According to DFT (r2SCAN), rhombohedral Zr₂CSe in R-3m has a nearest neighbours (Zr–C) of 2.34 Å and a nearest neighbours (Zr–Se) of 2.82 Å.
According to DFT (r2SCAN), YSc2Pt2In3 in Amm2 has a nearest neighbours (Sc–Pt) of 2.81 Å, a nearest neighbours (Pt–In) of 2.86 Å, a nearest neighbours (Y–Pt) of 2.91 Å and a nearest neighbours (In–In) of 3.01 Å.
According to r2SCAN+rVV10, orthorhombic ZrGeTe₃Se in Cmc2₁ has a nearest neighbours (Ge–Se) of 2.53 Å, a nearest neighbours (Ge–Te) of 2.69 Å, a nearest neighbours (Te–Te) of 2.74 Å and a nearest neighbours (Zr–Se) of 2.88 Å.
According to DFT (r2SCAN), Ti2FePdSb2 in I-42d has a nearest neighbours (Ti–Fe) of 2.56 Å, a nearest neighbours (Fe–Sb) of 2.57 Å and a nearest neighbours (Pd–Sb) of 2.66 Å.
At the DFT (r2SCAN) level, V2Pd9Sn in P4/mmm shows a nearest neighbours (V–Pd) of 2.72 Å, a nearest neighbours (Pd–Pd) of 2.74 Å and a nearest neighbours (Pd–Sn) of 2.77 Å.
According to DFT (r2SCAN), La2AuZn in Fm-3m has a nearest neighbours (La–Au) of 3.26 Å and a nearest neighbours (La–Zn) of 3.26 Å.
At the DFT (r2SCAN) level, tetragonal CaCuSb₂ in P4/nmm shows a nearest neighbours (Cu–Sb) of 2.61 Å, a nearest neighbours (Sb–Sb) of 3.08 Å and a nearest neighbours (Ca–Sb) of 3.25 Å.
According to DFT (r2SCAN), tetragonal CaGa₈ in I4/mmm has a nearest neighbours (Ga–Ga) of 2.70 Å and a nearest neighbours (Ca–Ga) of 3.11 Å.
According to DFT (r2SCAN), hexagonal SrNi₆Ga₄ in P-6m2 has a nearest neighbours (Ni–Ga) of 2.38 Å and a nearest neighbours (Sr–Ga) of 3.06 Å.
According to r2SCAN+U, orthorhombic Fe₃O₂F₂ in Pmma has a nearest neighbours (Fe–O) of 1.93 Å and a nearest neighbours (Fe–F) of 2.08 Å.
According to r2SCAN+rVV10, K2Mg(CO3)2·4H2O in P21/c has a nearest neighbours (H–O) of 0.98 Å, a nearest neighbours (C–O) of 1.28 Å, a nearest neighbours (Mg–O) of 2.05 Å and a nearest neighbours (K–O) of 2.68 Å.
According to DFT (r2SCAN), SrScPt2 in P4/mmm has a nearest neighbours (Sc–Pt) of 2.81 Å and a nearest neighbours (Sr–Pt) of 3.23 Å.
According to DFT (r2SCAN), orthorhombic V₄Ge₂C in Pbam has a nearest neighbours (V–C) of 2.01 Å and a nearest neighbours (V–Ge) of 2.51 Å.
According to DFT (r2SCAN), orthorhombic SrSi in Immm has a nearest neighbours (Si–Si) of 2.39 Å and a nearest neighbours (Sr–Si) of 3.22 Å.
According to DFT (r2SCAN), Rb2ZnH4 in Pnma has a nearest neighbours (Zn–H) of 1.64 Å and a nearest neighbours (Rb–H) of 2.89 Å.
According to DFT (r2SCAN), orthorhombic Ni₅GaAs₂ in Immm has a nearest neighbours (Ni–As) of 2.31 Å and a nearest neighbours (Ni–Ga) of 2.51 Å.
According to r2SCAN+rVV10, monoclinic CsAg₂LaBr₆ in C2/m has a nearest neighbours (Ag–Br) of 2.60 Å, a nearest neighbours (La–Br) of 2.95 Å and a nearest neighbours (Cs–Br) of 3.56 Å.
According to DFT (r2SCAN), monoclinic Sc₂Fe₂C₃ in C2/m has a nearest neighbours (Fe–C) of 1.87 Å and a nearest neighbours (Sc–C) of 2.25 Å.
At the r2SCAN+U level, monoclinic Zn₂FeSbO₆ in P2₁/m shows a nearest neighbours (Sb–O) of 1.95 Å, a nearest neighbours (Zn–O) of 1.97 Å and a nearest neighbours (Fe–O) of 2.02 Å.
At the DFT (r2SCAN) level, trigonal Cs₃KHg₂H₈ in P-3m1 shows a nearest neighbours (Hg–H) of 1.74 Å, a nearest neighbours (K–H) of 2.64 Å and a nearest neighbours (Cs–H) of 3.00 Å.
According to DFT (r2SCAN), Pd6Ge2Sb in P-62m has a nearest neighbours (Pd–Ge) of 2.48 Å and a nearest neighbours (Pd–Sb) of 2.68 Å.
At the DFT (r2SCAN) level, Ti5Pd6Zn in Immm shows a nearest neighbours (Pd–Zn) of 2.67 Å, a nearest neighbours (Ti–Pd) of 2.71 Å and a nearest neighbours (Ti–Ti) of 2.78 Å.
According to DFT (r2SCAN), monoclinic La₅Re₂O₁₂ in C2/m has a nearest neighbours (Re–O) of 1.96 Å and a nearest neighbours (La–O) of 2.40 Å.
According to DFT (r2SCAN), trigonal V₆CrAl₂ in P-3m1 has a nearest neighbours (V–Cr) of 2.44 Å, a nearest neighbours (V–V) of 2.52 Å and a nearest neighbours (V–Al) of 2.61 Å.